DFT results

With r2SCAN+rVV10, we obtain for Br2 adsorbate on Si(111) with a complete Si–H termination layer (molecular adsorption, coverage 0.87 nm⁻²) (remark: at best metastable, as a reacted form is lower in r2SCAN+rVV10) a shortest Br_ads–H_surf bond distance of 2.09 Å and a largest Δd(Br-Br) on adsorption of 0.070 Å.